crystal & symmetry & theory & volume [Å³/atom] \\
\hline
NiAg$_{2}$Cu$_{3}$Ir & Cm, #8 & MACE-MPA-0 (machine-learned potential) & 13.9 \\
SnGe$_{3}$S$_{2}$Se$_{2}$ & Cm, #8 & PET-OMat-S (machine-learned potential) & 23.7 \\
Ba$_{3}$SrCu$_{4}$O$_{6}$ & P1, #1 & DFT-HSE06 & 20.6 \\
Pt$_{2}$ZnSi & P2$_{1}$/m, #11 & MACE-MPA-0 (machine-learned potential) & 15.9 \\